Calculations on the reaction HfCp(NMe2)3 → Hf(C5H5)(NMe2)2* + NMe2* (HfCp(NMe2)3 = (cyclopentadienyl)tris(dimethylamido)hafnium) at a full inhibitor layer of benzaldehyde (bound by benzaldehyde → C7H5O* + ½ H2; 2.0 per nm²) on bare (110) face of tungsten (surface cell area 1.48 nm²) with rev-vdW-DF2//r2SCAN+rVV10 (remark: not checked against measurements; from a constrained structure, not a true saddle; the inhibitors move aside, over an unknown barrier) yield a transition-state energy (relative to the separated reactants) of 2.46 eV, an activation barrier (from the adsorbed state) of 3.27 eV and a shift of the transition-state energy by the inhibitor (inhibited less uninhibited surface, each at its best site) of 4.84 eV.
With ωB97M-V//ωB97X-D3(BJ), we obtain for gaseous Zr(OtBu)4 (name: tetrakis(tert-butoxo)zirconium) a change in the cation's energy on relaxing from the neutral's geometry of -0.77 eV.
Calculations on the gas-phase reaction MoCpH(CO)3 + NH3 → MoCp(NH2)(CO)3 + H2 with PBE0-D3(BJ) yield a magnitude of the transition state's imaginary frequency of 1143 cm-1, a N-H distance in the transition state (breaking bond) of 1.479 Å, a Mo-H distance in the transition state (breaking bond) of 1.930 Å, a H-H distance in the transition state (forming bond) of 0.950 Å and a Mo-N distance in the transition state (forming bond) of 2.114 Å.
With ωB97M-V//ωB97X-D3(BJ), we obtain for the gas-phase dissociative electron attachment e⁻ + Te(SiMe3)Cl → TeCl + SiMe3⁻ (remark: not checked against measurements) a thermochemical threshold energy at 0 K of 1.98 eV.
With ωB97M-V//ωB97X-D3(BJ), we obtain for the reaction TiF(NH₂)(g) + e⁻ → TiF(g) + NH₂⁻(g) (remark: not checked against measurements) a thermochemical threshold energy at 0 K of 3.33 eV.
Calculations on the asymmetric 48.9° grain boundary (1 -4 0)/(-10 -2 7) (Σ51) in L12 Al3Li with DFT-r2SCAN yield an excess volume per area of 0.46 Å, a shortest Li-Li distance of 2.78 Å, a shortest Li-Al distance of 2.67 Å and a shortest Al-Al distance of 2.57 Å.
Calculations on Zr on Hf's site next to a vacancy of O in monoclinic HfO2 (P21/c) (on the O site with 3 Hf neighbours at a mean 2.08 Å, net spin 1 μB at charge +1 and 0 μB at charge 0, in a metastable form at charge 0) with DD-r2SCAN (remark: the host also self-traps holes; such values missed their lab check) yield an emission width at 0 K (hole capture at charge 0) of 0.49 eV.
Calculations on the aqueous conversion of [Hf(CH3O3S)(OH)3(H2O)2] (distorted octahedral, singlet, ligand bound by 1 sulfuryl O) to [Hf(CH3O3S)(OH)3(H2O)] (octahedral, singlet, ligand bound by 2 sulfuryl O) (balanced by liquid water; ligand, in any protonation state: methanesulfonate) with LC-ωPBE-D3(BJ)/SMD//B3LYP-D4 with no outer waters (remark: not checked against measurements) yield a standard Gibbs energy change at 25 °C of 13.8 kJ/mol.
Calculations on wurtzite GaN(0001) sandwiched between short-circuited B-terminated ZrB₂(0001) electrodes (thickness = 8 cation planes, misfit strain applied to the AlB₂-type ZrB₂ electrodes, abrupt interfaces and a single domain assumed) with PBEsol on r2SCAN+rVV10 geometries (remark: not checked against measurements; sensitive to the k-mesh; a band edge is near the Fermi level in r2SCAN+rVV10, so carriers may spill into the film) yield an out-of-plane electric field in the film (negative if it opposes the polarization) of 6.8 MV/cm.
With r2SCAN+rVV10, we obtain for the band of the O-H stretch of OH bonded to Hf and In (one mode per cell) at the reacting site after the step O-H* + HfCl4 → O-HfCl3* + HCl on hydroxylated bixbyite-type In₂O₃(111) (3.4 bridging OH nm⁻²) (1.8 nm² surface cell) (remark: not checked against measurements; the product may have lower forms) an infrared intensity (per cell, field normal to the surface) of 2.7 km/mol.
With LAK on r2SCAN geometries, we obtain for a Zn atom (bonded to 4 O; 3.51 Å from the defect) at interstitial H (charge -1; as H on metal; nearest metals In at 1.9 Å, In at 2.0 Å, Zn at 2.2 Å, Ga at 3.2 Å and Zn at 3.3 Å) in low-density amorphous InGaZnO₄ (5.53 g/cm³) (remark: such values missed their lab check; a learned potential made the glass; usually not the lowest form at this charge) a quadrupole coupling C_Q of ⁶⁷Zn of 14.3 MHz.
With DFT-r2SCAN, we obtain for interstitial O in amorphous In-Ga oxide (In:Ga = 2:1) (at a site where it rests at charge 0 as a peroxide ion, with O bonded to Ga at 2.02 Å, Ga at 2.02 Å, In at 2.30 Å, and O bonded to In at 2.20 Å, In at 2.21 Å) (remark: a learned potential made the glass; not checked against measurements, and a related check on crystals missed; one site in one model) a transition level above valence band (0/-2) of 0.76 eV.